Computed values

We ran DFT-r2SCAN on monoclinic ordered RhSn₀.₇₅Ge₀.₂₅ in Pm and found that its volume is 18 Å³ per atom.
When hexagonal Ni2 Sn1 Te2 in P6₃/mmc is calculated with r2SCAN+rVV10, the states at Fermi level with spin-orbit coupling is 0.62 per eV per atom.